Chevrel-phase Mo6TlS8, Cl-on-S substitution (3-fold site), 1 out of 16 by v2-sregTM → density of states within about 0.4 eV of the Fermi level 0.570 states/eV per atom
Ag3GeS4 (Pmn21, orthorhombic), neutral vacancy on the S sublattice (site 2 of 3), 32-atom supercell by r2SCAN meta-GGA → density of states within about 0.4 eV of the Fermi level 0.493 states/eV per atom
(001) SrPt4Ga2 surface (P42/mnm, tetragonal), film 4.0 angstroms in thickness by r²SCAN+SOC (remark: doubtful: it includes the strain energy of another functional's geometry) → surface energy 1.34 J/m²
(100) ZrCoPt2 surface (I4/mmm, tetragonal), film 7.8 angstroms in thickness by DFT-LDA → work function 4.66 eV